Computed values

Formula	Space group	Case	Theory	Remark	Result
Ag2HgGeSe2Te2	Fmm2	-	DFT-PBEsol	-	Hill shear modulus 13.73 GPa; E_Hill 37.74 GPa; Poisson's ratio (Hill) 0.375; longitudinal sound velocity v_l (polycrystalline) 3.232 km/s; polycrystalline shear wave velocity 1.446 km/s; Debye temperature from elastic constants 158.9 K
TiSi4C5	I-4	-	DFT-r2SCAN	-	static dielectric constant κ 13
Al3BN2P2	P-4m2	(001) biaxial strain, ε = +0.8%	TPSS	-	V/N 13 Å³ per atom
HgCd4Se2Te3	R3m	-	mBEEF	doubtful: it includes the strain energy of another functional's geometry	E_form -0.5 eV/atom